amorphous InGaZnO4, Zn atom (bonded to 4 O; 3.31 Å from the defect) at interstitial H (charge +1; as a hydroxyl; nearest metals Ga at 2.3 Å, Ga at 2.4 Å, Zn at 2.6 Å, Zn at 2.6 Å and Ga at 2.9 Å) / r2SCAN meta-GGA (remark: such values missed their lab check; a learned potential made the glass) / ⁶⁷Zn C_Q: -13.4 MHz / quadrupolar asymmetry parameter ηQ: 0.59